Computed values

According to HSE06 ΔSCF on r2SCAN+rVV10 geometries, a C atom (in C4H13HfN2O; bonded to 3 H and N; one of 4 alike) of the adsorbed product of the step O-Hf(NMe2)3* + H2O → O-Hf(NMe2)2(OH)* + HNMe2 (earlier: Hf(NMe2)4 binds at O-H and loses NMe2 as HNMe2) on (-111)-oriented monoclinic HfO<sub>2</sub> after surface hydroxylation (2.3 × 10¹⁴ terminal and 2.3 × 10¹⁴ bridging OH groups/cm²) (areal coverage of 0.76 per square nanometer) (remark: its lab check passed, but had no case like this; the product may have lower forms) has a core-level C 1s binding energy (from the vacuum level of the adsorbate-free surface, calibrated to one measured line) of 290.33 eV.

At the HSE06-D3(BJ)//r2SCAN+rVV10 level, gaseous AlCl3 (remark: only r2SCAN+rVV10 has a lab check's verdict) shows a dimerisation energy (per dimer, negative if bound) of -1.43 eV.

At the r2SCAN+rVV10//rev-vdW-DF2 level, the elementary step Al(CH<sub>3</sub>)<sub>3</sub>* → Al(CH<sub>3</sub>)<sub>2</sub>* + CH<sub>3</sub>* over the Al/Ni termination of NiAl(110) after deposition of 12.8 Al atoms per nm² (supercell area of 0.94 nm²) (remark: the same calculation in rev-vdW-DF2 missed its lab check on clean surfaces' barriers; no saddle, as the path falls straight to the products; a reactant or product has no intact minimum) shows an energy of the proposed path's top relative to the gas-phase reactant of -1.12 eV.

According to ωB97M-V//ωB97X-D3(BJ), the gas-phase dissociation n-C3F7⁻ → CF3CF2CF + F⁻ (parent molecule: heptafluoropropyl radical) (remark: not checked against measurements) has a dissociation energy at 0 K of 3.43 eV.

According to optB88-vdW on rev-vdW-DF2 geometries, an ordered monolayer of the thiol C12H26S (R-SH → RS* + ½ H2, R = dodecyl) on bare Ta(110) (4.35 molecules per nm², 1 per cell) (remark: this kind of calculation missed its lab check; such changes were mostly too negative; noisy by about 0.05 eV) has a change in work function on coating of -2.38 eV.

At the rev-vdW-DF2 level, the reaction SiCl2F* → SiClF* + Cl* on Si-terminated PtSi(011) (axes b < a < c) shows a Si-Cl distance in the transition state (breaking bond) of 2.68 Å, a magnitude of the transition state's imaginary frequency (rigid slab) of 106 cm-1, a net Bader charge on the adsorbate in the transition state of -0.26 e and a zero-point correction to the forward barrier of -0.03 eV.

According to PBEsol (partly with r2SCAN force constants) + T-matrix and Boltzmann transport, Li substituting for Al (Li<sub>Al</sub>) in aluminum nitride (defect conc. 1E20/cm³, zero charge, 2 unpaired e⁻, directional avg.) (remark: the same calculation in r2SCAN missed its lab check; leaves out scattering by the defect's spin or reorientation; the change in the bonds probably reaches beyond the atoms calculated; rough, as its electronic state depends on the k-points; sensitive to a small gap between the defect's levels) has a lattice thermal conductivity at 200 K of 181 W/(m K), a lattice thermal conductivity at 400 K of 102 W/(m K) and a lattice thermal conductivity at 600 K of 74.1 W/(m K).

At the HSE06 level, the Hf–vacancy complex (Hf<sub>In</sub>–V<sub>O</sub>) in monoclinic IGZO (P2/m) (ordered cations, In-site coordination 6 O (2.19 Å mean) and O-site coordination 3 In + 1 Zn (2.12 Å mean), magnetic moment 1 μB at charge +2 and 0 μB at charge +1, metastable structure in charge state +2) (remark: one charge is never the lowest (negative U); the pair isn't bound at some charges; one vibration describes it poorly; such barriers missed their lab check, and real ones can be far lower) shows a classical capture barrier from the configuration-coordinate curves (electron capture at charge +2) of 0.01 eV, a Marcus capture barrier (electron capture at charge +2) of 0.02 eV, a classical capture barrier from the configuration-coordinate curves (hole capture at charge +1) of 0.25 eV and a Marcus capture barrier (hole capture at charge +1) of 0.26 eV.